Simulation summary

Mo (molybdenum) in Im-3m, randomly distributed Ir_Mo substitutional defects, concentration of 3.0 per 100 host sites by PBEsol => typical Ir–Ir nearest-neighbor distance 5.27 Å, typical interatomic distance from iridium to the closest molybdenum atom 2.72 Å, typical Mo–Mo nearest-neighbor distance 2.68 Å